Simulation summary

Q: What does r2SCAN+rVV10 give for hexagonal NbN(101̄0)/UO₃(100) (remark: this method failed a lab check: work of separation)?
A: The work of separation is 0.59 J/m².

Q: What does r2SCAN+rVV10 give for Ga(001)/Cu₂MgSiS₄(110) (remark: this method failed a lab check: work of separation)?
A: The work of separation is 0.48 J/m².